Simulation summary

amorphous oxide of Ga and Zn in the atomic ratio 1:1, Ga atom (with a share of the trapped electrons; neighbours O at 1.87, 1.90 and 1.94 Å; nearest metal Ga at 2.38 Å; 2.24 Å from the defect) at interstitial H (charge -1; as a hydroxyl; nearest metals Ga at 2.2 Å, Ga at 2.4 Å, Zn at 2.4 Å, Zn at 2.6 Å and Zn at 2.7 Å) / HSE06 ΔSCF on r2SCAN geometries (remark: not checked against measurements; a learned potential made the glass; metals trap two of the electrons, and in HSE06 such forms are almost never as stable as charge +1; includes a lasting rearrangement of the glass; without the cell's charged background, about 0.2 eV higher per unit of positive charge) / Ga 2p binding energy relative to the average for gallium in the defect-free film: -0.23 eV
CH3CC(ads) on CoSi2(111) with Si termination / rev-vdW-DF2 / smallest bond length between C of the adsorbate and Si of the surface: 1.79 angstrom / smallest bond length between C of the adsorbate and Co of the surface: 1.94 angstrom / maximum C–C bond distance in the adsorbate: 1.51 angstrom / C–H bond distance in the adsorbate: 1.10 angstrom
free-standing wz-GaN(10-10) (bulk space group P6_3mc, thickness of 3 cation layers), zero adsorbate coverage / one-shot HSE06 on r2SCAN+rVV10 orbitals and geometries (remark: this method missed its lab check; the k-mesh can miss a band edge) / ionisation energy I from bulk Ev (mean of top and bottom faces): 6.67 eV
gas-phase dissociation SiH3(CH2SiMe3) → SiH2(CH2SiMe3) + H / CCSD(T)//ωB97X-D3(BJ) (remark: not checked against measurements) / BDE(0 K): 3.90 eV
bare W(110), (cyclopentadienyl)tris(dimethylamido)hafnium adsorbed on a full inhibitor layer of (dimethylamino)trimethylsilane (bound by SiMe3(NMe2) → SiC5H14N* + ½ H2; 2.0 per nm²), less one molecule per cell,, 1.48 nm² cell / transition-state theory on r2SCAN+rVV10 (remark: not checked against measurements; with estimated vibrations) / Arrhenius activation energy of molecular desorption at 250 °C: 2.27 eV / log10 of the pre-exponential for desorption of the adsorbed molecule without reaction, in s⁻¹, at 250 °C: 24.0 / log10 of the first-order rate constant for molecular desorption in s⁻¹ at 150 °C: -3.1 / log10 of the first-order rate constant for molecular desorption in s⁻¹ at 250 °C: 2.1 / log10 of the first-order rate constant for molecular desorption in s⁻¹ at 350 °C: 5.6
gas-phase dissociative electron attachment e⁻ + BH(OMe) → BH + OCH3⁻ / CCSD(T)//ωB97X-D3(BJ) (remark: not checked against measurements) / thermochemical threshold Eth(0 K): 3.45 eV
barium nickel phosphide (BaNi2P4) (space group No. 139), DFT-r2SCAN optimised crystal structure / HSE06 + Boltzmann transport with a constant mean free path (remark: not checked against measurements) / relative resistivity change in a transverse magnetic field (orbital effect, averaged over three axes, B times mean free path of 100 T nm): 2.4 % / relative resistivity change in a transverse magnetic field (orbital effect, averaged over three axes, B times mean free path of 1000 T nm): 62 % / longitudinal Lorentz-force magnetoresistance Δρ/ρ0 (three-axis mean, B × mean free path = 100 T nm): 0.96 % / longitudinal Lorentz-force magnetoresistance Δρ/ρ0 (three-axis mean, B × mean free path = 1000 T nm): 17 %
Mg-doped m-HfO2 (P21/c), 3.12 cat% Mg, with 1.56% compensating O vacancies, fully relaxed Hf31MgO63 supercell, one special quasi-random structure / DFT-PBEsol / average clamped static dielectric constant: 17.9 / minimum principal value of the static relative permittivity tensor at fixed strain: 14.9 / middle principal static relative permittivity at fixed strain: 18.6 / largest principal static dielectric constant at fixed strain: 20.3